Computed values

Compound  System  Method  Remark  Result
a-In-Ga-O (cation ratio In:Ga = 1:2)  O atom (bonded to 3 Ga at 1.84 to 1.96 Å) (the higher in coupling of 2 such), defect-free, quenched sample 2  r²SCAN  such values missed their lab check; a learned potential made the glass  quadrupole coupling C_Q of ¹⁷O 6.40 MHz; field-gradient asymmetry η 0.45
appearance of S⁺ from gaseous WOS₂ under electron impact (co-products: WOS + 2 e⁻)  -  CCSD(T)//ωB97X-D3(BJ)  not checked against measurements; some of this molecule's thresholds have a large triples correction; a ground state's spin is unsure  thermochemical threshold energy at 0 K 14.93 eV
the reaction cod* → cyclo[CH2CH2CHCHCH2CHCHCH]* + H* on Rh(111)  cod: 1,5-cyclooctadiene  rev-vdW-DF2  -  C-H distance in the transition state (breaking bond) 1.33 Å; magnitude of the transition state's imaginary frequency (rigid slab) 293 cm-1; net Bader charge on the adsorbate in the transition state -0.09 e; zero-point correction to the forward barrier -0.11 eV
gaseous Y(SiH3)3  name: tris(silyl)yttrium  ωB97M-V//ωB97X-D3(BJ)  not checked against measurements  vertical ionization energy 8.53 eV; adiabatic ionization energy (the cation is rearranged) 6.46 eV; vertical electron affinity 1.54 eV; adiabatic electron affinity 1.73 eV; anion vertical detachment energy 1.85 eV